Simulation summary

At the r²SCAN level, the P-P pair (P on Cu's site) in Cu in Fm-3m (108-site supercell) (remark: the two sharing one site, which wasn't tried, may be lower) shows a P-P distance (in the most stable configuration found) of 3.71 Å.